Simulation summary

Crystal; Symmetry; observed; Method; Result
Mn9Cu6O20; C2/m, #12; -; r2SCAN+U; "maximum atomic magnetic moment μ_max 3.46 μ_B; net magnetization 0.92 T; magnitude of the spin polarisation P at the Fermi energy 100 %; lowest energy among non-FM spin configurations, referenced to FM -8 meV per magnetic atom"
GeS2; Fd-3m; GeS2 (amorphous): optical gap 3.07 eV; r²SCAN; computed bandgap energy 0.59 eV
AcRh2Sn2; P4/nmm; -; r²SCAN; net magnetization 0.00 Bohr magnetons per atom
GaYS3; Cmc2_1, #36; -; r2SCAN+rVV10; net magnetization 0.00 Bohr magnetons per atom